First-principles data

When the gas-phase dissociative electron attachment e⁻ + MeOCH2CH2OMe → CH3OCH2CH2O + CH3⁻ (parent molecule: 1,2-dimethoxyethane) is calculated with PBE0-D3(BJ)//ωB97X-D3(BJ) (remark: not checked against measurements), the thermochemical threshold energy at 0 K is 3.40 eV.